DFT results

compound	symmetry	functional	density [g/cm^3]	mean nearest-neighbor separation [angstrom]	unit-cell parameter a [angstrom]	length of lattice vector c [angstrom]	avg. NN distance at the La site (14 neighbors) [angstrom]
tetragonal La$_2$ScAg$_3$	P4/mmm	r2SCAN	7.206	3.122	3.616	11.39	3.477